At the hybrid DFT (HSE06) level, Na2ICl in R-3m shows a calculated E_g of 4.26 eV.
At the hybrid DFT (HSE06) level, CsLiRu2O8 in C2/m shows a calculated E_g of 1.12 eV.
At the hybrid DFT (HSE06) level, the barium zinc germanide BaZn3Ge2 in C2/m shows a calculated E_g of 0.00 eV.
At the DFT (r2SCAN) level, the Y-Ni-Au compound Y2NiAu in Amm2 shows a calculated E_g of 0.00 eV.
According to DFT (r2SCAN), the V-Fe compound V4Fe in C2/m has a calculated E_g of 0.00 eV.
At the hybrid DFT (HSE06) level, the thallium cadmium neptunium oxide Tl2CdNp3O12 in C2/m shows a calculated E_g of 2.85 eV.
At the GW (G0W0 from r²SCAN) level, MoO3-II in P21/m shows a calculated E_g of 3.67 eV. Measurements on MoO3 (Pnma) find a band gap of 2.9 eV.
At the hybrid DFT (HSE06) level, the potassium silver oxide K3AgO2 in Ibam shows a calculated E_g of 3.11 eV.